At the DFT-r2SCAN level, tetragonal TaWRu2Co4 intermetallic (space group P4mm) shows an electronic density of states near the Fermi level (within about 0.4 eV) of 0.781 states/eV per atom.
According to r2SCAN+rVV10, a neutral Se vacancy (next to 1 Ag, 2 Na and 3 Y) in NaY2AgSe4 (space group P2/m) (32-atom cell, from the pure elements) has a defect formation energy of 3.62 eV.
According to DFT (LDA), Se_P in monoclinic cesium sodium copper phosphide (CsNaCuP) (space group P21/m) (on 1 of 8 sublattice sites) (remark: doubtful: it includes the strain energy of another functional's geometry) has an energy of substitution of -0.48 eV.
At the DFT-r2SCAN level, neutral Vac_Se in monoclinic ordered PbSe0.25Te0.75 (space group Pm) (32-site supercell) shows a mean outward relaxation of the nearest neighbours around the defect of -0.095 Å and a maximum atomic displacement in the host lattice of 0.399 Å.
At the DFT (LDA) level, neutral Vac_Te (4-fold site) in triclinic yttrium lead telluride (Y2PbTe4) (space group P-1) (35-atom cell, μi = μi(pure element)) (remark: doubtful: it includes the strain energy of another functional's geometry) shows a defect formation energy of 3.34 eV.
According to DFT-PBEsol, a (10-10) film of Y6GaAs2 (about 14 Å thick (on the ordered crystal's own axes), with Sc for the outermost Y) has a WF of 2.98 eV.
According to DFT-HSE06, Se_Cl in tetragonal CsAgBr2Cl (space group I4/mmm) (on 1 of 6 sublattice sites) (remark: doubtful: the moment doesn't fit the electron count, so bands are partly filled on this k-mesh) has a calculated maximum gap around the Fermi energy of 2.134 eV, a calculated ε(lowest unoccupied) − ε(highest occupied) of 0.000 eV, a total spin moment per cell of 2.5 Bohr magnetons and a maximum site-projected spin moment of 0.571 Bohr magnetons.
At the DFT (LDA) level, orthorhombic calcium magnesium germanide (CaMgGe) (space group Pnma) shows a calculated ε(lowest unoccupied) − ε(highest occupied) of 0.000 eV.
According to rev-vdW-DF2, orthorhombic In3B2PAs4 (space group Imm2) has an electronic density of states near the Fermi level (within about 0.2 eV) of 0.069 states/eV per atom.
According to DFT-PBEsol, trigonal magnesium mercury zinc telluride (Mg2HgZnTe4) (space group P3m1) has a V/N of 32.3 Å³ per atom.
According to DFT-PBEsol, cubic indium tin antimonide (InSnSb) (space group F-43m) has a V/N of 31.2 Å³ per atom.
At the SevenNet-l3i5 (machine-learned potential) level, the (100) facet of tetragonal NiAu2In intermetallic (space group I4/mmm) (film thickness 6.1 Å) shows a surface energy σ of 0.91 J m-2.
According to DFT-PBEsol, Cd_In in tetragonal ordered In0.2Al0.8P (space group I-4m2) (on 1 of 5 sublattice sites) has a calculated maximum gap around the Fermi energy of 1.294 eV and a calculated ε(lowest unoccupied) − ε(highest occupied) of 0.000 eV.
At the HISS level, rhombohedral In2Ga2STe3 (11-20) (space group R3m) (film thickness 10.4 Å) shows a calculated band gap of 0.00 eV.
At the r2SCAN+rVV10 level, Ga_Pt in cubic bismuth platinum oxide (Bi2Pt2O7) (space group Fd-3m) (on 1 of 8 sublattice sites) shows an energy of substitution of -3.24 eV.
According to HISS, the (11-20) surface of Cd2Hg3S2Te3 (space group R3m) (6.6 Å film) has an IP of 5.90 eV.